Calculated properties

Crystal & Symmetry & Case & Theory & Remark & Result \\
\hline
(010) Sr$_3$Mg$_2$Al$_4$ surface & C2/m, #12 & 9.6 Å thick film & HISS & doubtful: it includes the strain energy of another functional's geometry & surface energy 0.71 J/m² \\
RuPt$_5$ & P4/mmm, #123 & - & PBEsol & without LO-TO splitting & highest zone-center phonon frequency 222 cm⁻¹ \\
Ti$_2$RuNiGe$_2$ & Pmn2$_1$, #31 & Si replacing Ge (Si$_{\mathrm{Ge}}$) (next to 1 Ni, 3 Ru and 5 Ti), 1 out of 8 & HSE06 & - & density of states within about 0.4 eV of the Fermi level 0.471 states/eV per atom \\
ordered InP$_{0.5}$As$_{0.5}$ & Cm, #8 & neutral missing In atom (V$_{\mathrm{In}}$) (site 2 of 8), simulation box of 32 atoms & PBEsol+D3 & - & calculated widest gap near the Fermi level 0.208 eV; calculated gap between filled and empty levels 0.000 eV \\
Cs$_2$NaTiF$_6$ & Fm$\bar{3}$m, #225 & - & SevenNet-l3i5 (machine-learned potential) & - & formation energy -3.10 eV per atom \\
Sc$_4$RhGa$_3$ & P4/mmm, #123 & - & r2SCAN & - & formation energy -0.77 eV per atom \\
Mg3Ga2SnO8 & Cm & neutral Sn interstitial, 28-atom cell & GW (G₀W₀@r2SCAN) & - & calculated widest gap near the Fermi level 2.139 eV; calculated gap between filled and empty levels 2.139 eV \\
hexagonal perovskite RbCoCl3 & P63/mmc & - & HISS & doubtful: the cells may be in different spin or electronic states, so their differences needn't come from the stated change & calculated band gap 4.22 eV \\